Simulation summary

rhombohedral calcium lead bromide CaPb2Br6 [R-3m, rhombohedral] | rVV10 | K_0 18 GPa
CuAl3As2Te2 [P-4m2] | r2SCAN+D3(BJ)-ATM (remark: doubtful) | average electronic part of the relative permittivity 8.495 | n_∞ (orientational average) 2.915
YCd2PO6 [R-3] | HSE06 (remark: without LO-TO splitting) | ω_max(Γ) 818 1/cm
CaIn2PbI6 [R3] | AK13 | average electronic part of the relative permittivity 4.107 | n_∞ (orientational average) 2.027